With r2SCAN+rVV10, we obtain for Fr2CeAg2Te4 [C2/m] an Ag 4d orbital occupancy per atom of 9.9, a centroid of the occupied Ag 4d PDOS (E_VBM = 0) of -3.98 eV, a Ce 5d orbital occupancy per atom of 2.2, a Ce 4f orbital occupancy per atom of 1.1, a centroid of the occupied Ce 4f PDOS (E_VBM = 0) of -0.89 eV and a Te 5s orbital occupancy per atom of 1.8. Calculations on Sr4Mg3Zn2 intermetallic [C2/m] with r2SCAN meta-GGA yield a Sr 4d partial density of states at the Fermi level per eV per Sr atom of 0.99 and a Zn 3d partial density of states at the Fermi level per eV per Zn atom of 0.005. With r2SCAN+rVV10 shifted to the HSE06 gap, we obtain for barium tin sulfide (Ba2Sn3S8) [C2/m] a computed onset–gap separation (E_onset − E_gap) of 0.50 eV, a direct-transition absorption onset at α = 10 × 10⁴ cm⁻¹ of 3.11 eV, an absorption coefficient at 589 nm from direct transitions of 0.00 per μm and an ideal PCE at 0.5 μm absorber thickness (direct transitions only) of 10.6 %. With r2SCAN+U, we obtain for nickel fluoride (Ni2F5) [C2/m] a magnetic polarization J of 0.44 T and a P(EF) of 100 %. Calculations on cesium lithium iridium oxide (CsLi6IrO6) [R-3m] with r2SCAN meta-GGA yield an absolute value of the spin moment μS at the Ir site (SOC included) of 0.78 μB and an absolute value of the spin moment μS at the O site (SOC included) of 0.09 μB. With r2SCAN+rVV10, we obtain for cesium cobalt rhodium selenide (CsCoRhSe3) [P2_1/m] a largest spin magnetic moment in an atom-centered sphere of 2.16 μB. Calculations on Ni2InSbO6 [R3] with r2SCAN+U yield a magnitude of the Sb quadrupole coupling constant of 24.8 MHz and a highest nuclear quadrupole resonance frequency of antimony of 7.45 MHz. Calculations on thallium manganese indium fluoride (Tl4Mn3InF12) [Im-3m] with r2SCAN+U yield an absolute value of the spin moment μS at the Mn site (SOC included) of 4.19 μB.